Calculated properties

| formula | space group | theory | NN Mg–I separation [Å] | NN Mn–I separation [Å] |
|---|---|---|---|---|
| MnMgI4 | R-3m | r²SCAN+U+rVV10 | 2.92 | 2.92 |